Computed values

With optB86b-vdW, we obtain for Sr2Mn4Si3Ge (Amm2) a net moment of 0.76 μB per atom.

With DFT (PBEsol), we obtain for monoclinic MnFe3CoNi (Pm, monoclinic) (with the lattice vectors of MnFe3PdNi) a net moment of 1.89 μB per atom.

Calculations on trigonal KYNiCl6 (P312, trigonal) with DFT (PBEsol) yield a net moment of 0.22 μB per atom.

With DFT (PBEsol), we obtain for tetragonal ReRh5Ni2 (I4/mmm, tetragonal) (at 4 GPa) a net moment of 0.07 μB per atom.